Calculated properties

PtAl4Ge (P4/mmm) was studied in PET-MAD-S 1.6 (machine-learned potential), where its volume equals 17.6 Å³/atom.
Within HSE06, KLiMnCl6 (P312) is found to have a volume of 26.9 Å³/atom.
Sr2CdSb2 (strontium cadmium antimonide) (Cmc21) was studied in PBEsol, where its volume equals 32.7 Å³/atom.
Within r²SCAN, Ni3Sn2 intermetallic (R-3m) is found to have a volume of 15.4 Å³/atom.
Sc3Pd2AlGa3 intermetallic (P-6) was studied in SevenNet-0 (machine-learned potential), where its volume equals 17.9 Å³/atom.
Within PBEsol, Fe4PdPtNi10 intermetallic (P2/m) is found to have a volume of 11.3 Å³/atom.
TiOs2Si (titanium osmium silicide) (Fm-3m) was studied in PBEsol, where its volume equals 13.4 Å³/atom.
Zn8N4H3F (C222) was studied in HSE06, where its volume equals 10.6 Å³/atom.